At the r2SCAN with HSE06 band edges level, interstitial H in MgB7 [Imma] (in the growth that favours it most) shows a formation energy with Fermi level in mid gap of 0.95 eV. At the r²SCAN level, Ca2Pt4P3 (1 0 1) [I-4m2, No. 119] (outermost layer Ca, subsurface Pt, Ca and P and, on the other side, outermost layer Pt, subsurface P, Pt, P, Pt and P) shows a mean surface energy of 1.25 J/m² and a mean tensile surface stress averaged over directions of 1.1 N/m.